DFT results

At the RPBE//rev-vdW-DF2 level, the surface reaction MoF₆_ads → MoF₅_ads + F_ads on Mo(110) with 10.7 × 10¹⁴ cm⁻² of preadsorbed H (1.12 nm² of surface per periodic cell) (remark: the barrier may be too low, as DFT didn't follow the whole path; no saddle was found on the path; the top lies below the separated reactants or products) shows a top of the proposed energy profile, with the gas-phase reactant as the zero of energy of -0.68 eV.

According to r²SCAN+rVV10//rev-vdW-DF2, the reaction RuO2* → RuO* + O* on Al-terminated RuAl(100) precovered with 20.5 O per nm² (1.07 nm² cell) (remark: the same calculation in rev-vdW-DF2 missed its lab check on clean surfaces' barriers; the layer has a lower arrangement that the search missed; the surface itself rearranges; the layer rearranges into a higher form than its reference, and a lower one may exist; may include a further rebuilding of the surface; no saddle, and the path may rise further) has a top of the proposed energy profile, with the gas-phase reactant as the zero of energy of -0.42 eV.

According to rev-vdW-DF2, the reaction O3* → O2* + O* on Ir(211) (remark: this method missed its lab check; it probably has a faster way to split; no saddle, as the path falls straight to the products) has a top of the proposed energy profile, with the gas-phase reactant as the zero of energy of -3.57 eV.

According to RPBE//rev-vdW-DF2, the dissociation step O₂(a) → 2 O(a) over Ru(0001) with an acac surface density of 1.9 nm⁻² (1.59 nm² cell, acac: acetylacetonate) (remark: any barrier to entering the layer is left out; no saddle, as the path falls straight to the products) has a top of the proposed energy profile, with the gas-phase reactant as the zero of energy of -1.38 eV.

At the RPBE//rev-vdW-DF2 level, the dissociation of adsorbed HCl into adsorbed Cl and H on Rh(111) (remark: no saddle was found on the path) shows a top of the proposed energy profile, with the gas-phase reactant as the zero of energy of 0.16 eV.